C(001)-(2×1):H, neutral Si atom on C's site, 1.01 nm² cell
functional: rev-vdW-DF2//r2SCAN+rVV10
remark: r2SCAN+rVV10 missed its lab check
segregation energy from the ninth atomic layer to the sixth atomic layer (negative if favourable): -0.02 eV

H-terminated Si(001)-(2×1), neutral In atom on Si's site, 2.36 nm² cell
functional: HSE06-D3(BJ)//r2SCAN+rVV10
remark: r2SCAN+rVV10 missed its lab check; its electronic state is in doubt
segregation energy from the ninth atomic layer to the sixth atomic layer (negative if favourable): -0.02 eV
segregation energy from the ninth atomic layer to the top atomic layer, with that site's H gone to the gas as ½ H2 (negative if favourable): -0.74 eV

H/Si(001)-(2×1) with ε∥ = +3.0%, neutral Bi atom on Si's site, 2.51 nm² cell
functional: r2SCAN+rVV10
remark: this method missed its lab check
segregation energy from the ninth atomic layer to the sixth atomic layer (negative if favourable): -0.02 eV
segregation energy from the ninth atomic layer to the top atomic layer, with that site's H gone to the gas as ½ H2 (negative if favourable): -1.38 eV

adsorbate-free Si(001)-(2×1) strained biaxially by +1.5% in the surface plane, neutral Ga atom on Si's site, 2.44 nm² cell
functional: RPBE//r2SCAN+rVV10
remark: r2SCAN+rVV10 missed its lab check; a bare dimer is flat rather than buckled in some state; may include the trapping of the dopant's carrier; on this stretched face a flat dimer may be lower
segregation energy from the ninth atomic layer to the sixth atomic layer (negative if favourable): -0.04 eV

clean Si(001)-(2×1) modelled with a four-dimer supercell, neutral S atom on Si's site, 1.18 nm² cell
functional: r2SCAN+rVV10
remark: this method missed its lab check; the dopant has lost some of that site's bonds
segregation energy from the ninth atomic layer to the sixth atomic layer (negative if favourable): -0.26 eV